First-principles data

When orthorhombic GaAlCl4 (Pnna) is calculated with r2SCAN+rVV10, the effective hole mass along the crystallographic c axis is 2.2 m_0, the a-axis hole mass m_h,a is 4.2 m_0 and the hole effective mass along b is 12 m_0.
We ran r2SCAN meta-GGA on tetragonal ZrZnAl2 (P4/mmm) and found that its formation energy per atom is -0.52 eV atom⁻¹.
In experiments on HfO2 (phase not stated), the refractive index is 1.95 (infrared). When anatase HfO2 (I41/amd) is calculated with r2SCAN shifted to the HSE06 gap, the refractive index for 589 nm light polarised normal to the c axis is 1.95 and the refractive index for 589 nm light polarised parallel to the c-axis is 1.94.
We ran r2SCAN meta-GGA on Y2Rh2Ir3B4 (Fmmm) and found that its reflectivity (450 nm) is 43 %, its reflectivity (550 nm) is 52 %, its reflectivity (633 nm) is 54 % and its reflectivity (650 nm) is 54 %.
We ran r2SCAN meta-GGA on orthorhombic La2GaGe3 (Fmmm) and found that its hyperbolic bandwidth is 0.00 eV and its average interband contribution to Im(ε) in the 800–2500 nm range is 42.
When ZrGe (Fm-3m) is calculated with r2SCAN meta-GGA, the Re(ε) at 633 nm is 1.5 and the imaginary relative permittivity (2nk) at 633 nm is 21.
We ran r2SCAN meta-GGA on orthorhombic NbSnSb (Fmmm) (remark: metallic, and in good metals electrons carry most of the heat) and found that its ratio of bulk modulus to shear modulus is 1.53, its longitudinal acoustic velocity is 5.04 km/s, its v_t is 2.98 km/s, its Debye sound velocity v_D is 3.30 km/s, its θ_Debye is 350 K and its minimal lattice thermal conductivity (k_min) is 0.78 W/m-K.
We ran r2SCAN meta-GGA on hexagonal Y4C2SbS (P-6m2) and found that its mean net atomic charge of Y from Bader analysis is 1.81 e, its mean net atomic charge of C from Bader analysis is -2.30 e, its mean net atomic charge of Sb from Bader analysis is -1.17 e and its mean net atomic charge of S from Bader analysis is -1.47 e.
When monoclinic RbTlGe2F6 (C2/c) is calculated with r2SCAN meta-GGA, the main component V_zz of the EFG tensor at Ge is -18.4 ×10²¹ V/m², the EFG asymmetry parameter η at the Ge site is 0.14, the magnitude of the Ge quadrupole coupling constant is 87.3 MHz and the highest pure quadrupole resonance frequency of germanium is 14.5 MHz.
We ran r2SCAN meta-GGA on orthorhombic Sc3CuN (Imma) and found that its density of states at the Fermi level is 0.70 per eV per atom.
When tetragonal Mn3CoRh12 (P4/mmm) is calculated with r2SCAN meta-GGA, the mean atomic volume is 13.6 Å3/atom.
When C7H5ClO2Os (P21/c) is calculated with r2SCAN+rVV10, the mean atomic volume is 12.2 Å3/atom.
We ran r2SCAN meta-GGA on rhombohedral CaAu4Zn2Sn (R-3m) and found that its first-neighbor distance r(Au–Zn) is 2.57 Å, its first-neighbor distance r(Au–Sn) is 2.93 Å and its first-neighbor distance r(Ca–Au) is 3.12 Å.
When SrMnNiAs2 (I-4m2) is calculated with r2SCAN meta-GGA, the first-neighbor distance r(Mn–As) is 2.42 Å, the first-neighbor distance r(Ni–As) is 2.42 Å and the first-neighbor distance r(Sr–As) is 3.32 Å.
We ran r2SCAN+U on double perovskite Sr2NiIrO6 (P21/c) and found that its average spin moment per Ni atom including induced moments is 2 Bohr magnetons and its average spin moment per Ir atom including induced moments is 3 Bohr magnetons.
When Cu3Sb2 (Ibam) is calculated with r2SCAN meta-GGA, the Cu 3d PDOS at E_F (states/eV/Cu atom) is 0.13, the Sb 5s PDOS at E_F (states/eV/Sb atom) is 0.037 and the Sb 5p PDOS at E_F (states/eV/Sb atom) is 0.63.
We ran r2SCAN+U+rVV10 shifted to the HSE06 gap on monoclinic Tl2MoBr4Cl2 (C2/m) and found that its refractive index n (λ → ∞) is 2.30, its optical permittivity ε_opt is 5.30, its refractive index at 589 nm is 2.44, its Δn (long-wavelength limit) is 0.202, its optical birefringence at 589 nm is 0.329 and its direct absorption onset at α = 1 μm⁻¹ is 1.76 eV.
When rhombohedral NiPt12Cu6 (R-3) is calculated with r2SCAN meta-GGA, the first-neighbor distance r(Pt–Cu) is 2.66 Å and the first-neighbor distance r(Ni–Pt) is 2.71 Å.
We ran r2SCAN+U on rhombohedral Sr3NpO6 (R-3) and found that its Np 6d PDOS per atom integrated over occupied states is 1.7, its centroid of the occupied Np 6d PDOS (E_VBM = 0) is -2.69 eV, its Np 5f PDOS per atom integrated over occupied states is 3.5, its centroid of the occupied Np 5f PDOS (E_VBM = 0) is -1.10 eV, its O 2p PDOS per atom integrated over occupied states is 4.9 and its centroid of the occupied O 2p PDOS (E_VBM = 0) is -1.58 eV.
When cubic Ca2VH6 (Fm-3m) is calculated with HSE06 hybrid DFT, the calculated smallest valence-to-conduction band separation at the same k-point is 3.01 eV.
When monoclinic CsHgBr3 (C2/c) is calculated with r2SCAN+rVV10, the electron effective mass m_e* at 10° from a is 0.41 m_0, the electron effective mass m_e* at 10° from the (001) normal is 0.51 m_0 and the effective mass of electrons along the crystallographic b axis is 0.56 m_0.
We ran r2SCAN shifted to the HSE06 gap on orthorhombic K2PdS2 (Immm) and found that its refractive index n (λ → ∞) is 2.26, its optical permittivity ε_opt is 5.12, its refractive index at 589 nm is 2.45, its Δn (long-wavelength limit) is 0.655, its optical birefringence at 589 nm is 0.891 and its direct absorption onset at α = 1 μm⁻¹ is 2.86 eV.
We ran r2SCAN meta-GGA on monoclinic La4Ag2S (C2/m) and found that its worst-axis resistivity scaling figure of merit ρ_0 × λ is 43.9 ×10⁻¹⁶ Ω m² and its spin polarization of the current is -4 %.
When SrZnPdF6 (P312) is calculated with r2SCAN meta-GGA, the electron effective mass m* is 19.00 m_0.
When orthorhombic VMnAs2 (Pnnm) is calculated with HSE06 hybrid DFT, the calculated band-gap energy is 0.00 eV.
When hexagonal BaPd6In4 (P-6m2) is calculated with r2SCAN meta-GGA, the reflectivity (450 nm) is 52 %, the reflectivity (550 nm) is 57 %, the reflectivity (633 nm) is 60 % and the reflectivity (650 nm) is 59 %.
When tetragonal CsAt2 (I4/mmm) is calculated with r2SCAN+rVV10, the Bader volume averaged over Cs sites is 40.6 Å^3 and the Bader volume averaged over At sites is 57.7 Å^3.
When monoclinic Ca4SnSe5 (C2/m) is calculated with r2SCAN+rVV10, the elastic constant C46 is -11.4 GPa.
When SrFeCoSi2 (I-4m2) is calculated with r2SCAN meta-GGA, the reflectivity (450 nm) is 38 %, the reflectivity (550 nm) is 42 %, the reflectivity (633 nm) is 40 % and the reflectivity (650 nm) is 42 %.
We ran r2SCAN+U on triclinic La2FeGeO6 (P-1) and found that its ratio of bulk modulus to shear modulus is 2.74, its longitudinal acoustic velocity is 5.96 km/s, its v_t is 2.95 km/s, its Debye sound velocity v_D is 3.32 km/s, its θ_Debye is 430 K and its minimal lattice thermal conductivity (k_min) is 1.3 W/m-K.
When tetragonal La3GaO (P4/mmm) is calculated with r2SCAN meta-GGA, the lightness (L*) is 83, the CIELAB a* (+ red, − green) is 1, the b* coordinate in CIELAB colour space is 3 and the CIELAB chroma C* is 3.
When hexagonal Rb2GdF6 (P-62m) is calculated with r2SCAN meta-GGA, the magnetic moment is 0.89 μB per atom.